Simulation summary

We ran r²SCAN on a neutral P vacancy (9-fold site) in CrNiP (P-62m) (27-atom cell) and found that its mean density of states in a window of roughly ±0.4 eV centred on EF is 0.574 states/eV per atom, its spin polarization near EF is 37.75 %, its net magnetic moment of the simulation cell (spin only) is 28.74 μ_B and its largest local magnetic moment (spin contribution) is 3.396 μ_B.

We ran HISS on triclinic Sn6GeSi3 (P1) and found that its mean density of states in a window of roughly ±0.4 eV centred on EF is 0.073 states/eV per atom.